Computed values

According to transition-state theory on r2SCAN+rVV10, the etch step (*Ge)2(*GeH)Ge(OH) + H2O(g) → (*Ge)2Ge(OH)2 + *GeH2 (H2O breaking the Ge-Ge dimer bond) on Ge(100)-(2×1), with one H on each dimer atom (1.28 nm² cell) (remark: this method missed its lab check on barriers) has a log₁₀ of the barrier-crossing rate (s⁻¹ per free site) from the gas phase at 25 °C and 1 Torr of -10.9, a log₁₀ of the barrier-crossing rate (s⁻¹ per free site) from the gas phase at 250 °C and 1 Torr of -5.3, a log₁₀ of the barrier-crossing rate (s⁻¹ per free site) from the gas phase at 600 °C and 1 Torr of -2.1, a decadic logarithm of the barrier-crossing rate constant in s⁻¹ from the adsorbed state at 25 °C of -8.7, a decadic logarithm of the barrier-crossing rate constant in s⁻¹ from the adsorbed state at 250 °C of 0.1 and a decadic logarithm of the barrier-crossing rate constant in s⁻¹ from the adsorbed state at 600 °C of 4.7.

At the transition-state theory on HSE06-D3(BJ)//r2SCAN+rVV10 with a ωB97M-V cluster correction level, the reaction O-H* + SiI4 → O-SiI3* + HI (first ligand exchange) on α-cristobalite SiO2(101) with 4.9 single silanols per nm² (1.63 nm² cell) (remark: r2SCAN+rVV10 missed its lab check on barriers) shows a log10 of the barrier-crossing rate in s⁻¹ per vacant site from the gas phase at 100 °C and 1 Torr of -4.9, a log10 of the barrier-crossing rate in s⁻¹ per vacant site from the gas phase at 200 °C and 1 Torr of -4.1, a log10 of the barrier-crossing rate in s⁻¹ per vacant site from the gas phase at 300 °C and 1 Torr of -3.5, a log10 of the barrier-crossing rate in s⁻¹ per vacant site from the gas phase at 400 °C and 1 Torr of -3.0, a decadic logarithm of the unimolecular rate constant (s⁻¹) for reaction of the adsorbed complex at 100 °C of -2.9 and a decadic logarithm of the unimolecular rate constant (s⁻¹) for reaction of the adsorbed complex at 200 °C of 0.2.

According to transition-state theory on RPBE//r2SCAN+rVV10, the reaction Si2H6(g) → Si2H5* + H* (dissociative adsorption) at two top atoms that face each other across a trough (bare Si and bare Si) on otherwise H-covered Si(110) (1.25 nm² cell) (remark: r2SCAN+rVV10 missed its lab check on barriers; a barrierless path may exist) has a log10 r (r in s⁻¹ per free site), from the gas phase at 1 Torr and 400 °C of -0.9, a log10 r (r in s⁻¹ per free site), from the gas phase at 1 Torr and 600 °C of 0.0, a log10 r (r in s⁻¹ per free site), from the gas phase at 1 Torr and 800 °C of 0.6 and a log10 r (r in s⁻¹ per free site), from the gas phase at 1 Torr and 1000 °C of 1.0.